Formula; Space group; Method; Remark; Transverse speed of sound in a polycrystal [km/s]; Elastic Debye temperature [K]
K2SnBr4; C2/m; rev-vdW-DF2; doubtful: it relaxed to a cell whose proportions differ from the given one's by over 8%; 1.430; 145.7
ScV2N; Cmmm; HSE06; -; 4.420; 622.4